Crystal; Space group; Theory; High-frequency dielectric constant ε∞ (r2SCAN)
K3P7S19; P21; r²SCAN; 4.78
CsInO2; R-3m; r²SCAN; 4.20
Cs2NaAlF6; Fm-3m; r²SCAN; 2.23
TlAuTe3; C2/c; r²SCAN; 18.54